Simulation summary

DFT (r2SCAN) run on Co1 Cu1 Ge2 Sr1 (I-4m2) finished: average volume per atom = 18.2 Å^3/atom
DFT (r2SCAN) run on Mn1 Ni2 (I4_1/amd) finished: average volume per atom = 11.5 Å^3/atom
r2SCAN+U run on Am1 Fe1 K1 La1 O6 (F-43m) finished: average volume per atom = 13.5 Å^3/atom
r2SCAN+U run on Ba1 Ca1 F6 Ni1 (P-31c) finished: average volume per atom = 16.8 Å^3/atom